First-principles data

We ran PBEsol on the (010) surface of SnSi2Ge3 (space group Imm2) (12.1 Å film, hydrogen-capped) and found that its distance between the slab's top and bottom atomic planes, not counting H is 10.29 angstrom and its minimum interatomic distance excluding H atoms is 2.383 angstrom.
When a neutral O vacancy (site 3 of 3) in WIr3O8 (space group Cmmm, orthorhombic) (24-atom cell) is calculated with r2SCAN+rVV10, the density of electronic states g(E) within roughly 0.4 eV on either side of the Fermi level is 0.431 states/eV per atom.
When a nanosheet of Tl2O (space group R-3m, rhombohedral) (4 layers) is calculated with PBE+D3, the ionization potential (IP) is 4.57 eV.
When a nanosheet of Sb2Se2Te (space group R3m, rhombohedral) (3 layers) is calculated with HSE03, the calculated smallest direct gap is 0.198 eV.